Computed values

r²SCAN predicts that Co5Ni6Rh (Cmmm, #65) has a worst-axis resistivity scaling figure of merit ρ_0 × λ of 8.15 ×10⁻¹⁶ Ω m² and a charge-current spin polarization P_j of 44 %.
r²SCAN with spin–orbit coupling gives C11H13ClN2O2 (P21, #4) a spin-orbit-induced spin splitting in the valence band of 0.00 meV and a conduction band spin-splitting energy of 0.00 meV.
r²SCAN predicts that Pt2Sb (Aea2, #41) has a real part of the dielectric function at 633 nm of -1.3 and an imaginary part of the relative permittivity at 633 nm of 27.
r²SCAN predicts that YNi3Zn9 (C2/m, #12) has a real part of the dielectric function at 633 nm of -4.9 and an imaginary part of the relative permittivity at 633 nm of 18.
r²SCAN gives Sc4Pd2Ga5 (P2/m, #10) a Sc 3d PDOS at E_F (states/eV/Sc atom) of 0.74, a Pd 4d PDOS at E_F (states/eV/Pd atom) of 0.10, a Ga 4s PDOS at E_F (states/eV/Ga atom) of 0.033 and a Ga 4p PDOS at E_F (states/eV/Ga atom) of 0.36.
r²SCAN+rVV10 predicts that SeBr2Cl3F6 (C2/m, #12) has an unscreened plasma energy of the conduction electrons of 2.98 eV, a minimum unscreened plasma energy over polarizations of 0.02 eV, a lowest plasmon excitation energy of 1.11 eV, an interband transition threshold of 1.11 eV, an energy width of the transparent range above the plasmon of 0.01 eV and a −ε_1/ε_2 at 633 nm of 0.76.
r²SCAN predicts that AgMg3Se4 (Pm-3m, #221) has a bulk elastic modulus of 70 GPa.
r²SCAN predicts that Y2TaRu5B2 (P4/mbm) has an average imaginary part of the interband relative permittivity (800–2500 nm) of 33.
r²SCAN gives NiRh3Ge4 (Pm, #6) a NN Ni–Ge separation of 2.42 Å and a NN Rh–Ge separation of 2.43 Å.
r²SCAN predicts that Sr2PdAg3Zn4 (P-4m2, #115) has a Sr 4d PDOS at E_F (states/eV/Sr atom) of 0.63, a Pd 4d PDOS at E_F (states/eV/Pd atom) of 0.19, an Ag 4d PDOS at E_F (states/eV/Ag atom) of 0.039 and a Zn 3d PDOS at E_F (states/eV/Zn atom) of 0.005.
r²SCAN gives Zr5S8 (C2/m, #12) a dip position in the reflection spectrum of 600 nm and a reflectance at the dip of 16 %.
r²SCAN+U gives perovskite RbUO3 a longitudinal sound velocity v_L of 5.70 km s⁻¹, a transverse sound velocity of 3.16 km s⁻¹, an average acoustic velocity of 3.52 km s⁻¹, a Debye characteristic temperature of 413 K and a lower limit of lattice thermal conductivity of 1.0 W/(m K).
r²SCAN+U+rVV10 gives FePa6Cl15 (I4/mmm, #139) an electron mass parallel to the c-axis of 2.3 m₀.
r²SCAN predicts that NbCrSi4 (C2/m) has a magnitude of the Cr quadrupole coupling constant of 8.30 MHz and a highest-frequency Cr NQR line of 4.42 MHz.
r²SCAN+rVV10 predicts that PdBr4Cl (P-1, #2) has a hull distance of 90 meV atom⁻¹, an atomisation energy per atom of 2.16 eV atom⁻¹ and a theoretical density of 4.30 g cm⁻³.
r²SCAN+U+rVV10 gives KCrBrCl2 (P4/mmm, #123) a reflectance (λ = 450 nm) of 5 %, a reflectance (λ = 550 nm) of 2 %, a reflectance (λ = 633 nm) of 1 % and a reflectance (λ = 650 nm) of 1 %.
r²SCAN gives Ca3Ni2P3 (Cmcm, #63) an unscreened plasma energy of the conduction electrons of 2.26 eV, a minimum unscreened plasma energy over polarizations of 1.01 eV, a lowest plasmon excitation energy of 15.72 eV, a solar energy absorption of an opaque layer of 59 %, a fraction of daylight transmitted by a 10-nm-thick film of 37 % and a hyperbolic window width of 0.33 eV.
r²SCAN predicts that WNi6Ag (P4/mmm) has a hydrostatic bulk modulus of 215 GPa.
r²SCAN+rVV10 predicts that NpIBr6 (C2/m, #12) has an EFG V_zz (I) of 176 ×10²¹ V/m², an I quadrupolar asymmetry parameter η_Q of 0.02, a magnitude of the I quadrupole coupling constant of 2925 MHz and a highest-frequency I NQR line of 877 MHz.
r²SCAN+rVV10 predicts that C26H31NO3 (P1, #1) has a Bader volume averaged over C sites of 9.3 Å^3, a Bader volume averaged over H sites of 6.6 Å^3, a Bader volume averaged over O sites of 17.0 Å^3 and a Bader volume averaged over N sites of 11.2 Å^3.
r²SCAN+rVV10 gives RhSeBr (C2/m, #12) an electron effective mass of 0.50 m₀.
r²SCAN gives Ga2GeO4 (Ama2, #40) a r2SCAN band gap before spin-orbit correction of 3.86 eV.
r²SCAN with spin–orbit coupling gives Mg3VIr4 (P4/mmm) a vanadium orbital moment m_orb for S ∥ c of 0.050 μB and a m_L(V) with spins along the a direction of 0.041 μB.
r²SCAN shifted to the HSE06 gap predicts that Li2GeSiSe4 (Pmn21, #31) has a calculated offset of the absorption onset above the band gap of 0.36 eV, a direct-transition absorption onset at α = 10 × 10⁴ cm⁻¹ of 2.41 eV, an optical absorption coefficient for vertical transitions at a wavelength of 589 nm of 0.00 per μm and an ideal solar cell efficiency for a 0.5 μm thick absorber with direct absorption only of 12.7 %.